{"formula": "silicon carbide (SiC)", "sg": "P6₃mc", "case": "B_i at the Si-terminated core of the 30° Shockley partial of a basal-plane dislocation, 4H polytype, Burgers vector 1/3⟨1-100⟩, line along ⟨11-20⟩, glide plane (0001), core structure: glide set, with its core atoms paired along the line, one defect per 12.3 Å of line", "xc": "HSE06 on r²SCAN geometries", "remark": "the same calculation in r2SCAN missed its lab check in Si", "binding energy to the dislocation (positive if they attract, Fermi level 0.72 eV above the valence band) [eV]": 1.27, "binding energy to the dislocation (positive if they attract, Fermi level 2.96 eV above the valence band) [eV]": 2.71}
{"formula": "GaAs", "sg": "F-43m", "case": "C on Ga's site at the As core of the Frank partial of vacancy type, Burgers vector 1/3⟨111⟩, line along ⟨110⟩, fault plane (111), lowest core structure found, one defect per 16.0 Å of line", "xc": "dielectric-dependent r²SCAN hybrid on r²SCAN geometries", "remark": "the same calculation in r2SCAN missed its lab check in Si; the clean core has a lower form, which was corrected for", "binding energy to the dislocation (positive if they attract, Fermi level at mid-gap, charge 0 at the core and +1 in the bulk) [eV]": 1.34}
{"formula": "silicon (Si)", "sg": "Fd3̄m", "case": "interstitial gold atom at a pure-edge Lomer dislocation, Burgers vector 1/2⟨110⟩, line along ⟨110⟩, glide plane (001), core structure: 5/7 ring, one defect per 15.4 Å of line", "xc": "HSE06 on r²SCAN geometries", "remark": "the same calculation in r2SCAN missed its lab check; the crystal between the cell's cores is strongly sheared", "binding energy to the dislocation (positive if they attract, Fermi level 0.23 eV above the valence band) [eV]": 1.82, "binding energy to the dislocation (positive if they attract, Fermi level 0.93 eV above the valence band) [eV]": 2.43}